Simulation summary

| compound | system | theory | remark | result |
|---|---|---|---|---|
| SiCl₂CH₂CHCH₂* dissociation to SiClCH₂CHCH₂* + Cl* on the CoSi₂(110) surface exposing both Co and Si | - | optB88-vdW//rev-vdW-DF2 | the same calculation in rev-vdW-DF2 missed its lab check | activation energy (Ea) relative to the adsorbed reactant state 0.14 eV |
| the reaction Ti(C6H6)* → Ti* + C6H6* on Si/Ti-terminated Ti5Si3(0001) | - | optB88-vdW//rev-vdW-DF2 | the same calculation in rev-vdW-DF2 missed its lab check; the program warned about an electronic state | activation energy (Ea) relative to the adsorbed reactant state 0.94 eV |
| reaction Rh(CH2CHCHCH2)(Cp)* → Rh(cyclo[CCHCHCHCH])(CH2CHCHCH2)* + H* on Rh(211) precovered with 11.2 H per nm² | 1.78 nm² cell | r²SCAN+rVV10//rev-vdW-DF2 | the same calculation in rev-vdW-DF2 missed its lab check on clean surfaces' barriers; the slab's lower magnetic state isn't used | activation energy (Ea) relative to the adsorbed reactant state 0.53 eV; ETS relative to the gas-phase reactant -2.93 eV |
| reaction Ru(dmbd)(CO)3* → Ru(CO)3* + dmbd* on Ru(10-15) precovered with 5.9 O per nm² | 1.69 nm² cell, dmbd: 2,3-dimethylbutadiene | RPBE//rev-vdW-DF2 | the layer rearranges into a higher form than its reference, and a lower one may exist; the search may have missed a lower arrangement of the layer; a lower path, on which other bonds change too, may exist; DFT didn't follow the whole path | activation energy (Ea) relative to the adsorbed reactant state 0.87 eV; ETS relative to the gas-phase reactant 0.63 eV |